Computed values

## B interstitial transport along the (131) twin in C54-structured TiSi<sub>2</sub>, with a the shortest axis and c the longest
DFT-r2SCAN results
remark: not checked against measurements
energy change on moving the defect from bulk TiSi<sub>2</sub> to the boundary (negative if energetically favourable): -0.32 eV